Calculated properties

| Compound | Space group | System | Functional | Mean nearest-neighbour (NN) spacing [Å] | Height difference between the highest and lowest nuclei in the film [Å] | Shortest interatomic distance [Å] |
|---|---|---|---|---|---|---|
| ZrTa4C5 | Immm | (010) surface, 9.0 Å film | DFT-PBE | 2.166 | 6.888 | 2.052 |
| C2N3Ti5 | C2/m | (100) facet, d_slab = 13.4 Å | DFT-PBEsol | 2.039 | 12.74 | 1.940 |